Simulation summary

formula; space group; method; G [GPa]; Young's modulus of elasticity [GPa]
Au1 Ba3 In1; Pnma; r²SCAN; 6; 16
ordered Hf0.25Ti0.75O2; P-1; r²SCAN; 70; 182
Ti10Ga3As3; P-62m; r²SCAN; 82; 206
Hf5NiSb3; P63/mcm; r²SCAN+rVV10; 71; 181